Computed values

LAK on r²SCAN geometries gives an O atom (bonded to 3 In and 1 Ga; 3.27 Å from the defect) at an O vacancy holding one H (charge +1; as H on metal; the missing O was bonded to 1 In, 1 Ga and 2 Zn; nearest metals Ga at 1.9 Å, Zn at 2.3 Å, Zn at 2.4 Å, In at 2.5 Å and Zn at 3.2 Å) in amorphous InGaZnO$_4$ (a-InGaZnO$_4$) (remark: such values missed their lab check; a learned potential made the glass) a ¹⁷O quadrupolar coupling constant C_Q of -2.54 MHz.